{"formula": "Ti3Nb2V2N7 (titanium niobium vanadium nitride)", "sg": "R3m", "case": "pressure: 20 GPa", "xc": "DFT-r2SCAN", "(V − V0)/V0 [%]": -5.521}
{"formula": "YRu2Cd3", "sg": "P6/mmm", "case": "at 10 GPa", "xc": "DFT-r2SCAN", "(V − V0)/V0 [%]": -7.103}
{"formula": "Al5InSbAs5", "sg": "P3m1", "case": "pressure: 2 GPa", "xc": "DFT-HSE06", "(V − V0)/V0 [%]": -2.721}
{"formula": "SnHf4S9Se", "sg": "P3m1", "case": "pressure: 2 GPa", "xc": "HSE06+D3", "(V − V0)/V0 [%]": -6.678}
{"formula": "ordered Sn0.75Si0.75Ge0.5C", "sg": "P3m1", "case": "pressure: 1 GPa", "xc": "r²SCAN+rVV10", "(V − V0)/V0 [%]": -1.149}
{"formula": "intermetallic Ru2NiCuAl2", "sg": "P4mm", "case": "pressure: 20 GPa", "xc": "DFT-r2SCAN", "(V − V0)/V0 [%]": -7.714}
{"formula": "MoReS4 (molybdenum rhenium sulfide)", "sg": "P-3m1", "case": "pressure: 1.5 GPa", "xc": "r²SCAN+D3(BJ)", "(V − V0)/V0 [%]": -2.834}
{"formula": "intermetallic HfAu2", "sg": "I4/mmm", "case": "pressure: 3 GPa", "xc": "DFT-r2SCAN", "(V − V0)/V0 [%]": -1.673}
{"formula": "RaMnTeO6", "sg": "P312", "case": "at 2 GPa", "xc": "DFT-PBEsol", "(V − V0)/V0 [%]": -1.951}
{"formula": "Mg2CuGaSe4 (magnesium copper gallium selenide)", "sg": "I-4", "case": "pressure: 4 GPa", "xc": "DFT-HSE06", "(V − V0)/V0 [%]": -6.035}
{"formula": "intermetallic RhAgNiAl5", "sg": "P3m1", "case": "pressure: 2 GPa", "xc": "DFT-r2SCAN", "(V − V0)/V0 [%]": -1.476}
{"formula": "carbon bisulfide (CS2)", "sg": "P4_2/mnm", "case": "pressure: 4 GPa", "xc": "HSE06+D3", "(V − V0)/V0 [%]": -32.69}